First-principles data

Task: estimate the HSE06 result for the (10-12) surface of Sr3Te2Se (P-3m1) (ending in Sr3Te2Se over Sr3Te2Se, from the bulk band edges).
Answer: ionization energy 4.8 eV

Q: What does r2SCAN give for the (100) surface plane of ruthenium sesquisilicide (Ru2Si3) (Pbcn, #60) (Si termination above 2 Ru, from the bulk band edges)?
A: The ionization energy is 5.0 eV.